Simulation summary

Calculations on the aqueous cleavage of the Ge-O bond of Ge(OH)3-OGe(OH)3 (a cluster model of GeO2) by water (6 further explicit waters, in pure water, associative path) with PBE0-D3(BJ)/SMD//B3LYP-D4 (remark: this method missed its lab check) yield a Gibbs energy of the product complex relative to the separated reactants (25 °C) of 0.2 kJ/mol. Calculations on the reaction Co(C5H5)(CO)* → Co(C5H5)* + CO* (further dissociation; following CoCp(CO)2 → Co(C5H5)(CO)* + CO*; the grafted Co is bonded to three Al of the surface) on bare Al(111) (1.10 nm² cell) with transition-state theory on r²SCAN+rVV10 (remark: not checked against measurements) yield a log10 of the rate constant of crossing the barrier in s⁻¹ (100 °C) of 4.7, a log10 of the rate constant of crossing the barrier in s⁻¹ (200 °C) of 6.4, a log10 of the rate constant of crossing the barrier in s⁻¹ (300 °C) of 7.5 and a log10 of the rate constant of crossing the barrier in s⁻¹ (400 °C) of 8.3. With r²SCAN with semicore states, we obtain for an In atom (bonded to 5 O at 2.04 to 2.29 Å) in amorphous indium-zinc oxide (5:1 In:Zn) (undefected host, quenched structure no. 7) (remark: such values missed their lab check, which had only other elements; a learned potential made the glass) a quadrupole coupling C_Q of ¹¹⁵In of 240 MHz. With r2SCAN meta-GGA, we obtain for an H-occupied O vacancy in amorphous In-Sn oxide with In:Sn = 1:1 (defect charge 0, H bridging In and Sn at 1.84 and 1.91 Å respectively, H to nearest O 2.59 Å) (remark: a learned potential made the glass) a Bader charge of H of -0.43 e. Calculations on Ga_{C} in 4H-SiC [P63mc] (4H, on C(h), q = 0, 2S = 1) with r2SCAN meta-GGA (remark: rough, as its electronic state depends on the k-points) yield a distance from Ga to Si (the 2 nearest Si) of 2.15 Å, a stretching force constant between Ga and Si (the 2 nearest Si) of 15.7 eV/Å², a distance from Ga to Si (the 3rd nearest Si) of 2.16 Å, a stretching force constant between Ga and Si (the 3rd nearest Si) of 13.6 eV/Å², a distance from Ga to Si (the 4th nearest Si) of 2.21 Å and a stretching force constant between Ga and Si (the 4th nearest Si) of 10.9 eV/Å². With B3LYP-D4/C-PCM, we obtain for aqueous Si-N acid hydrolysis of SiF3-N(SiH3)2 (SiN cluster model) with H3O⁺ (1 extra explicit H2O, etchant concentration 1 mol/L, stepwise via adduct) (remark: this method missed its lab check; with so few waters the barrier may be far off; ωB97M-V's Si-N barriers are far below those from measured etch rates) a Gibbs energy rise at 25 °C (between the two points that set ωB97M-V's barrier) of 93.4 kJ/mol. Calculations on the aqueous cleavage of the Si-O bond of Si(OH)2-O in the ring Si(OH)2O(SiH2O)2 (a cluster model of strained SiO2) by OH⁻ with N(CH3)4⁺ (associative reaction path, 1 M etchant as a preformed complex, 3 added explicit waters) with PBE0-D3(BJ)/SMD//B3LYP-D4 (remark: this method missed its lab check) yield a Gibbs energy of the reactant complex relative to the separated reactants (25 °C) of -26.8 kJ/mol, a Gibbs energy of the first transition state relative to the separated reactants (Si-O forms and 2 H transfers, 25 °C) of 32.6 kJ/mol, a Gibbs energy of the intermediate relative to the separated reactants (adduct, 25 °C) of -7.2 kJ/mol, a Gibbs energy of the second transition state relative to the separated reactants (Si-O breaks, 25 °C) of 15.8 kJ/mol and a Gibbs energy of the product complex relative to the separated reactants (25 °C) of -37.6 kJ/mol. Calculations on the transition state of the gas-phase reaction MoH2Cp2 + SiH(NH2)3 → MoH3Cp + Si(NH2)3(cyclo[CHCHCHCHCH]) (singlet path; second reactant: a molecular model of a hydride on nitride; surface modeled: silicon nitride) with ωB97X-D3(BJ) (remark: another of the model's groups binds in the highest saddle, which may lie too low) yield a Mo-C distance (breaking bond) of 2.39 Å, a Mo-C Mayer bond order (breaking bond) of 0.42, a Si-H distance (breaking bond) of 1.63 Å, a Si-H Mayer bond order (breaking bond) of 0.49, a Mo-H distance (forming bond) of 1.79 Å and a Mo-H Mayer bond order (forming bond) of 0.43. With RPBE//rev-vdW-DF2, we obtain for HfF4(ads) on HfN(100) with Hf/N termination (remark: the same calculation in rev-vdW-DF2 missed its lab check) an adsorption energy (negative if bound) of -2.07 eV and a formation energy (against Hf(s), HF(g) and H2(g)) of -8.52 eV. With GGA-PBEsol, we obtain for Rh(111)-supported Mg6 cluster (most stable cluster geometry obtained, surface reaction not included) (remark: the same calculation in r2SCAN+rVV10 missed its lab check; a larger cell may hold a lower, longer shape) a binding energy per atom against isolated adatoms (positive if bound) of -0.08 eV, an energy to detach one atom as an isolated adatom of -0.11 eV, an energy per atom relative to the bulk metal of -0.94 eV, a binding energy per atom against free atoms (positive if bound) of 2.65 eV, an energy to split into adsorbed clusters of 4 and 2 atoms of -0.10 eV and an energy to split into adsorbed clusters of 3 and 3 atoms of -0.21 eV. Calculations on the Vac_{Ga}-Al_{Ga} associate in wurtzite GaN (M_tot = 2 μ_B at q = -1, M_tot = 1 μ_B at q = -2) with HISS (remark: this method missed its lab check) yield a transition level above valence band (-1/-2) of 2.23 eV and a transition level below conduction band (-1/-2) of 1.83 eV. Calculations on *Al(CH3)3 decomposition to *Al(CH3)2 + *CH3 over the Al-terminated (110) facet of Al3Ti already covered by 15.0 F adatoms per nm² (in-plane cell area 1.4 nm²) with rev-vdW-DF2 (remark: this method missed its lab check on clean surfaces' barriers; the layer has a lower arrangement that the search missed; the saddle has no imaginary mode on a rigid slab; the surface itself rearranges; may include a further rebuilding of the surface; any barrier to entering the layer is left out; the saddle is mainly another motion than the bond's breaking) yield an energy of the transition state relative to the gas-phase reactant of -0.13 eV. Calculations on Cd_{Ti} in TiSi2 [Cmcm] with PBEsol on r²SCAN geometries (remark: not checked against measurements) yield a solution energy (against bulk Cd and bulk Ti) of 5.23 eV. Calculations on cubic SrTiO3 (Pm-3m) doped with Nb on 12.5% of the Ti sites (2.1×10²¹ cm⁻³) (regularly spaced neutral dopants, constrained to the pristine r2SCAN cell, no SO coupling) with LAK on r²SCAN geometries (remark: not checked against measurements; forms that distort the whole host were lower) yield a Fermi level above the conduction band edge (undoped host with as many electrons in rigid bands) of 0.214 eV and a density of states at the Fermi level (undoped host with as many electrons in rigid bands) of 1.7e+22 per eV per cm³. With PBE0-D3(BJ)//ωB97X-D3(BJ), we obtain for the pre-reactive complex for gas-phase ligand exchange between TiH2I2 and BH3 to form TiH3I and BH2I (S = 0) (remark: not checked against measurements) an enthalpy at 298 K relative to the separated reactants of -250.3 kJ/mol. Calculations on vacancy-assisted Zn migration in VN [P-6m2] (V-site substitutional–vacancy pair, vacancy also on the V site) with r2SCAN meta-GGA (remark: a structure wasn't relaxed in its final electronic state) yield a Bader charge of Zn (at the transition state) of 1.09 e, a magnetic moment of Zn (at the transition state) of 0.06 μB, a relaxation volume (at the transition state) of 3.5 Å³, a shortest Zn-N distance (at the transition state) of 2.09 Å and a shortest Zn-V distance (at the transition state) of 2.61 Å. Calculations on the band of the C-H stretch of CH bonded to two C and two Mo (4 modes per cell) at the reacting site before the step C5H5* → C5H4* + H* (earlier: Cp is adsorbed alone) on clean Mo(110) (in-plane cell area of 1.1 nm²) with r²SCAN+rVV10 (remark: such values missed their lab check in r2SCAN+rVV10) yield a harmonic wavenumber (intensity-weighted mean) of 3125 cm-1, an anharmonic wavenumber (Morse estimate) of 2992 cm-1 and a harmonic wavenumber with D in place of H of 2305 cm-1. With B3LYP-D4/C-PCM, we obtain for the third transition state for cleavage of the Si–Ge bond in the SiGe cluster model SiH2(GeH3)-GeH3 by HF2⁻ in aqueous solution (no further explicit waters, etchant at 1 mol/L, associative path; at this point: H transfer) a Si-Ge distance (bond to the leaving group) of 3.854 Å and a magnitude of the imaginary frequency of 1054 cm-1. With GGA-PBEsol, we obtain for the band of the rock of CH2 bonded to C and Ru (mixed with the twist of CH2 bonded to C and Ru; rock of CH3 bonded to C; the highest in wavenumber of 3 such; one mode per cell) at the reacting site after the step Ru(dmbd)(CO)3 → Ru(dmbd)(CO)2* + CO (dmbd = 2,3-dimethylbutadiene) on α-Al2O3(0001) (hydroxylated, bridging OH: 15.3 nm⁻²) (in-plane cell area of 1.4 nm²) (remark: not checked against measurements; the product may have lower forms) an infrared intensity (per cell, field normal to the surface) of 0.0 km/mol. With r²SCAN+rVV10, we obtain for polar orthorhombic (Pca21) ZrO2 with Ti on 12.5% of the cation sites (film constrained in plane to the (111) net of the polar phase, biaxially strained by +2%, own lowest-energy orientation, alloy modeled by one Zr28Ti4O64 SQS) (remark: not checked against measurements; the polar phase is strongly distorted; the best-oriented polar phase is strongly distorted) an energy relative to the polar Pca21 film of 0.0 meV per formula unit. Calculations on Al(EtCp)(CH3)2 adsorbed on Al-terminated NiAl(100) with rev-vdW-DF2 (remark: this method missed its lab check; an adsorbate's ring lies on the surface, and has nearly left its metal) yield an adsorption energy (negative if bound) of -2.85 eV and a formation energy (against Al(s), CH4(g) and H2(g)) of 5.35 eV. With LAK ΔSCF on r²SCAN geometries, we obtain for an O atom (neighbours Zn at 1.97 Å (which has 4 O), Zn at 2.09 Å (5 O), In at 2.10 Å (5 O), In at 2.18 Å (6 O)) in a-In–Ga–Zn–O with cation ratio In:Ga:Zn = 2:1:2 (undefected host, quenched structure no. 7) (remark: not checked against measurements; a learned potential made the glass) a core-level O 1s binding-energy shift (relative to its element's mean in the defect-free film) of -0.47 eV. Calculations on the reaction Si2H6* → 2 SiH3* on Ni-terminated δ-Ni2Si(100) (axes b < a < c) precovered with 2.9 CH2CHCH2 per nm² (in-plane cell area 1.05 nm²) with RPBE//rev-vdW-DF2 (remark: the layer rearranges into a higher form than its reference, and a lower one may exist; only an estimate, as no saddle converged) yield a reverse activation barrier from the separately adsorbed products of 1.13 eV and an energy of the transition state relative to the gas-phase reactant of 0.29 eV. With HSE06 hybrid DFT, we obtain for Cu_{i} in α-CaF2 (in the most stable geometry along its diffusion pathway) (remark: a rival form or path lies close; the supercell may bias an open shell's anisotropy; not checked against measurements) a lowest principal value of the elastic dipole (positive if it expands the crystal) (charge +2, Fermi level at the valence band top) of 8.6 eV, a middle principal value of the elastic dipole (positive if it expands the crystal) (charge +2, Fermi level at the valence band top) of 11.0 eV and a highest principal value of the elastic dipole (positive if it expands the crystal) (charge +2, Fermi level at the valence band top) of 13.6 eV. Calculations on the reaction Si2H6* → 2 SiH3* on Si-terminated NbSi2(10-12) precovered with 7.8 CH3O per nm² (1.53 nm² cell) with rev-vdW-DF2 (remark: this method missed its lab check on clean surfaces' barriers; the surface itself rearranges; the layer rearranges into a higher form than its reference, and a lower one may exist; the barrier may be too low, as DFT didn't follow the whole path) yield a reverse activation barrier from the separately adsorbed products of 2.67 eV. With r²SCAN+rVV10, we obtain for a short-circuited Pt(111)/Hf0.5Zr0.5O2(111)/Pt(111) capacitor with the film in the ferroelectric Pca2_1 phase (6 cation planes thick, ordered alloy, fcc Pt strained to fit the film, abrupt single-domain model, polarization counted from cubic fluorite, with 1/2 O removed and 1/2 N added for each outermost cation at its top interface, polarized away from the top interface, at the interface that the polarization points away from) (remark: not checked against measurements) a distance from the film's outermost cations to the electrode's first plane of 2.85 Å, a buckling of the electrode's first plane of 0.82 Å, a Bader charge of the nearer half of the electrode of 0.57 e/nm², a mean Bader charge of the film's outermost N of -1.06 e, a mean Bader charge of the film's outermost O of -1.28 e and a greatest height of the film's N beyond its outermost cations of 1.59 Å. Calculations on La_i in amorphous WO3 (EF − E_VBM = Eg/2) with DD-PBE0 on r²SCAN geometries (remark: not checked against measurements; a learned potential made the glass) yield a most stable charge state of 3 e. Calculations on the gas-phase abstraction Rh(acac)(cod) + CH3 → Rh(CH3C(O)CHC(CH2)O)(cod) + CH4 (acac: acetylacetonate, cod: 1,5-cyclooctadiene) with ωB97X-D3(BJ) yield a C-H distance (reacting bond in the first reactant) of 1.10 Å, a C-H Mayer bond order (reacting bond in the first reactant) of 0.96, a Hirshfeld charge on the Rh in the first reactant of 0.34 e and a Hirshfeld charge on the C at the reaction site in the first reactant of -0.12 e. Calculations on Co on B's site in BN [F-43m] (neutral, 2 unpaired electrons) with HSE06 hybrid DFT (remark: rough, as its electronic state depends on the k-points; the force constants are rough) yield an on-site force constant of Co (softest direction) of 26.2 eV/Å², an on-site force constant of Co (intermediate direction) of 40.8 eV/Å² and an on-site force constant of Co (stiffest direction) of 41.4 eV/Å². Calculations on a Si atom (bonded to 4 O at 1.57 to 1.73 Å; 2.2 Å from the defect's centre; 1.5 Å into the amorphous SiO2 from the interface) at an O vacancy (charge +2; 3.1 Å into the amorphous SiO2 from the interface) in a stack of all-amorphous ZrO2-on-SiO2 stack with PBEsol ΔSCF on HSE06 geometries (remark: atoms' shifts narrowly missed their lab check; one small model of the interface; the frozen core made Si's shifts 12% too large in test molecules; not converged with the cell's size) yield a core-level Si 2p binding-energy shift (relative to the mean line inside the amorphous SiO2 without the defect) of 0.48 eV and an initial-state part of the Si 2p shift (relative to the mean line inside the amorphous SiO2 without the defect) of 0.73 eV. Calculations on the reaction O-Co(C5H5)* + H2O2 → O-Co(OOH)* + CpH (co-reactant's ligand exchange; following O-H* + CoCp2 → O-Co(C5H5)* + CpH; the grafted Co is bonded to one O and one OH of the surface) on α-cristobalite SiO2(101) with 4.9 single silanols per nm² (1.63 nm² cell) with r²SCAN+rVV10 (remark: the reference surface isn't in its lowest form; the reference surface relaxed to a lower form; the surface rearranged as it relaxed) yield a length of the new Co-O bond in the product of 1.81 Å. With harmonic transition-state theory on r²SCAN+rVV10//rev-vdW-DF2, we obtain for CH3OH* → CH3O* + H* on Ru(0001) with 0.6 p-cymene molecules per nm² preadsorbed (1.59 nm² cell, cymene: p-cymene) (remark: the same calculation in rev-vdW-DF2 missed its lab check on clean surfaces' barriers; any barrier to entering the layer is left out) a log10 of the reaction probability per collision from the gas (300 °C, if the layer doesn't block it) of -1.0.